DFT results

Formula & Case & Theory & Remark & Polar displacement of the cations relative to the anions in the film's middle (out-of-plane magnitude) [Å] \\
\hline
unsupported 7-cation-layer Hf$_{0.5}$Zr$_{0.5}$O$_{2}$ (100) slab cleaved from the antipolar Pbca phase & Miller indices referred to a 10.0 × 5.2 × 5.1 Å cell, alternating Hf and Zr planes, clean surface & r2SCAN+rVV10 & not checked against measurements & 0.001 \\